Calculated properties

Within DFT (PBEsol), Fe7Ni3 in C2/m is found to have a cell volume per atom of 10.8 Å^3/atom.